{"formula": "K2CdO2", "sg": "Pbcn", "xc": "r²SCAN", "density [g/cm3]": 3.88, "ΔE vs. competing phases [meV/atom]": -22, "atomisation energy per atom [eV atom⁻¹]": 2.99}
{"formula": "TlAuSe", "sg": "Cmcm", "xc": "GGA-PBEsol", "density [g/cm3]": 9.53}
{"formula": "CoNi7H", "sg": "F-43m", "xc": "r²SCAN", "density [g/cm3]": 9.03, "atomisation energy per atom [eV atom⁻¹]": 4.37}
{"formula": "ordered W0.75Mo0.25O2", "sg": "P1", "case": "spin polarization neglected", "xc": "r²SCAN", "density [g/cm3]": 9.78, "atomisation energy per atom [eV atom⁻¹]": 6.43, "density of states at the Fermi energy [per eV per atom]": 0.169}
{"formula": "BaNiS2", "sg": "P4/nmm", "xc": "r²SCAN+rVV10", "density [g/cm3]": 4.93, "ΔE vs. competing phases [meV/atom]": 18, "atomisation energy per atom [eV atom⁻¹]": 4.78, "density of states at the Fermi energy [per eV per atom]": 0.26, "lab value": "density 4.93 g/cm³ (tetragonal, single crystal, from cell volume, X-ray)"}
{"formula": "TlGaF4", "sg": "I4/mcm", "xc": "r²SCAN", "density [g/cm3]": 6.59, "ΔE vs. competing phases [meV/atom]": 9, "atomisation energy per atom [eV atom⁻¹]": 4.03}
{"formula": "CrF2", "sg": "P21/c", "xc": "r²SCAN", "density [g/cm3]": 3.82, "atomisation energy per atom [eV atom⁻¹]": 4.45, "lab value": "density 3.79 g/cm³ (monoclinic), cohesive energy 4.75 eV per atom (heats of formation)"}
{"formula": "PaBeSi", "sg": "P63/mmc", "xc": "r²SCAN", "density [g/cm3]": 8.62, "ΔE vs. competing phases [meV/atom]": -69, "atomisation energy per atom [eV atom⁻¹]": 5.41, "density of states at the Fermi energy [per eV per atom]": 0.79}
{"formula": "CoF4", "sg": "R-3", "xc": "r²SCAN+U", "density [g/cm3]": 3.44, "ΔE vs. competing phases [meV/atom]": 25}
{"formula": "NiHPO4·3H2O", "sg": "P1", "xc": "r²SCAN+U+rVV10", "density [g/cm3]": 2.65}
{"formula": "Li2YGa", "sg": "Pmma", "xc": "GGA-PBE", "density [g/cm3]": 3.16, "ΔE vs. competing phases [meV/atom]": 141, "atomisation energy per atom [eV atom⁻¹]": 2.70, "density of states at the Fermi energy [per eV per atom]": 0.94}
{"formula": "PaCoGe", "sg": "C2/m", "xc": "r²SCAN", "density [g/cm3]": 11.00, "ΔE vs. competing phases [meV/atom]": -86, "atomisation energy per atom [eV atom⁻¹]": 5.56, "density of states at the Fermi energy [per eV per atom]": 0.33}
{"formula": "FeNi3Be4", "sg": "Im-3m", "xc": "r²SCAN", "density [g/cm3]": 6.33, "ΔE vs. competing phases [meV/atom]": 75, "atomisation energy per atom [eV atom⁻¹]": 4.54, "density of states at the Fermi energy [per eV per atom]": 0.25}
{"formula": "Li2CaHfO4", "sg": "C2/m", "xc": "GGA-PBEsol", "density [g/cm3]": 5.38}
{"formula": "Rb2SiF6", "sg": "P-3m1", "xc": "r²SCAN", "density [g/cm3]": 3.86, "ΔE vs. competing phases [meV/atom]": 7, "atomisation energy per atom [eV atom⁻¹]": 4.66, "lab value": "Rb2SiF6 (Fm-3m): density 3.3383 g/cm³ (293 K)"}
{"formula": "LiFe2O2(PO4)", "sg": "C222", "xc": "r²SCAN+U", "density [g/cm3]": 4.16, "ΔE vs. competing phases [meV/atom]": 57}
{"formula": "MnCo2Pt", "sg": "P4/mmm", "xc": "r²SCAN", "density [g/cm3]": 11.64, "atomisation energy per atom [eV atom⁻¹]": 4.80, "density of states at the Fermi energy [per eV per atom]": 0.561}
{"formula": "Mn3RuSnSb3", "sg": "C2/c", "xc": "r²SCAN", "density [g/cm3]": 7.62, "atomisation energy per atom [eV atom⁻¹]": 3.52, "density of states at the Fermi energy [per eV per atom]": 0.503}
{"formula": "Rh4AsTe7", "sg": "R3", "xc": "optB86b-vdW", "density [g/cm3]": 8.62, "ΔE vs. competing phases [meV/atom]": 27, "density of states at the Fermi energy [per eV per atom]": 0.68}
{"formula": "Rb2Y8Se9", "sg": "R-3m", "xc": "r²SCAN", "density [g/cm3]": 5.07, "ΔE vs. competing phases [meV/atom]": 21, "atomisation energy per atom [eV atom⁻¹]": 4.90, "density of states at the Fermi energy [per eV per atom]": 0.41}
{"formula": "CsAg2PS4", "sg": "C2", "xc": "r²SCAN+rVV10", "density [g/cm3]": 4.26, "ΔE vs. competing phases [meV/atom]": 8, "atomisation energy per atom [eV atom⁻¹]": 3.45}
{"formula": "SrMnN2", "sg": "R-3m", "xc": "r²SCAN", "density [g/cm3]": 5.87, "ΔE vs. competing phases [meV/atom]": 260, "atomisation energy per atom [eV atom⁻¹]": 4.23}
{"formula": "CaC2", "sg": "Pnma", "xc": "r²SCAN", "density [g/cm3]": 2.21, "ΔE vs. competing phases [meV/atom]": 99, "atomisation energy per atom [eV atom⁻¹]": 5.90, "lab value": "CaC2 (I4/mmm): density 2.2 g/cm³ (298 K)"}
{"formula": "Os2MnSb", "sg": "Fm-3m", "xc": "r²SCAN", "density [g/cm3]": 15.22, "ΔE vs. competing phases [meV/atom]": 319, "atomisation energy per atom [eV atom⁻¹]": 5.30, "density of states at the Fermi energy [per eV per atom]": 0.39}